{"compound": "underdense amorphous InGaZnO4 of density 4.75 g/cm³", "system": "O atom (bonded to 1 Ga and 3 Zn; 3.02 Å from the defect) at interstitial H (charge -1; as H on metal; nearest metals Ga at 1.6 Å, Zn at 2.1 Å, Ga at 3.2 Å, Zn at 3.4 Å and In at 3.7 Å)", "method": "DFT-r2SCAN", "remark": "not checked against measurements; a learned potential made the glass; usually not the lowest form at this charge; without the cell's charged background, about 0.2 eV higher per unit of positive charge; with the core hole its sign may differ", "O 1s binding energy shift without final-state effects, relative to the O average in the defect-free film [eV]": -0.60, "defect-induced initial-state shift in the O 1s binding energy of the same atom [eV]": -0.09}